DFT results

We ran r2SCAN+SOC on electrons in half-Heusler YPdBi (space group F-43m) (remark: The undoped crystal's own electrons and holes change the coefficient by 10 μV/K or more up to 10¹⁹ per cm³ at 300 K, up to 10²⁰ at 600 K and up to 10²⁰ at 900 K, and the second set's often at heavier doping and lower temperature too. Those values, of which some even have their sign reversed, hang on the gap, and on giving electrons and holes the same relaxation time. HSE06 gives these bands a gap of 0.12 eV) and found that its thermoelectric power (TEP) at 600 K with doping of 1e+18 per cubic centimetre is -12 μV/K, its thermoelectric power (TEP) at 600 K with doping of 1e+19 per cubic centimetre is -40 μV/K, its thermoelectric power (TEP) at 600 K with doping of 1e+20 per cubic centimetre is -193 μV/K and its thermoelectric power (TEP) at 600 K with doping of 1e+21 per cubic centimetre is -101 μV/K.
When hole carriers in CsF₅Te (space group Pnma) is calculated with HSE06+SOC (remark: The holes are so heavy that they may hop rather than move in bands, which the calculation assumes), the thermoelectric power (TEP) at 600 K with doping of 1e+18 per cubic centimetre is 816 μV/K, the thermoelectric power (TEP) at 600 K with doping of 1e+19 per cubic centimetre is 618 μV/K, the thermoelectric power (TEP) at 600 K with doping of 1e+20 per cubic centimetre is 419 μV/K and the thermoelectric power (TEP) at 600 K with doping of 1e+21 per cubic centimetre is 219 μV/K.
We ran r2SCAN+SOC on n-type carriers in Ge₅Si₁₁ (space group P1) (remark: The undoped crystal's own electrons and holes change the coefficient by 10 μV/K or more up to 10¹⁹ per cm³ at 900 K, and the second set's often at heavier doping and lower temperature too. Those values hang on the gap, and on giving electrons and holes the same relaxation time. r2SCAN usually makes a gap too narrow. HSE06 gives these bands a gap of 1.03 eV) and found that its thermoelectric power (TEP) at 600 K with doping of 1e+18 per cubic centimetre is -586 μV/K, its thermoelectric power (TEP) at 600 K with doping of 1e+19 per cubic centimetre is -395 μV/K, its thermoelectric power (TEP) at 600 K with doping of 1e+20 per cubic centimetre is -205 μV/K and its thermoelectric power (TEP) at 600 K with doping of 1e+21 per cubic centimetre is -69 μV/K.
We ran HSE06+SOC on n-type carriers in AsF₆K (space group R3̄) and found that its thermoelectric power (TEP) at 600 K with doping of 1e+18 per cubic centimetre is -560 μV/K, its thermoelectric power (TEP) at 600 K with doping of 1e+19 per cubic centimetre is -362 μV/K, its thermoelectric power (TEP) at 600 K with doping of 1e+20 per cubic centimetre is -177 μV/K and its thermoelectric power (TEP) at 600 K with doping of 1e+21 per cubic centimetre is -51 μV/K.